A Zn atom (bonded to 4 O; 2.81 Å from the defect) at interstitial H (charge +1; as a hydroxyl; nearest metals Zn at 2.4 Å, Ga at 2.5 Å, Zn at 2.6 Å, Ga at 2.6 Å and Zn at 2.8 Å) in a-GaZnO (Ga:Zn = 1:5) was studied in r²SCAN (remark: not checked against measurements; a learned potential made the glass; without the cell's charged background, about 0.2 eV higher per unit of positive charge; with the core hole its sign may differ), where its Zn 1s binding energy shift in the initial-state approximation, relative to the Zn mean in the pristine film equals -0.27 eV and its ΔE_B(Zn 1s, initial state) with respect to the same site in the defect-free cell equals 0.10 eV.